HSEsol predicts that Br2Cl4CsOsRb (space group I-4m2) has a net moment of 0.22 μB per atom.
PBEsol predicts that Ru2Co7Ni (space group P3m1) (at 20 GPa) has a net moment of 0.94 μB per atom.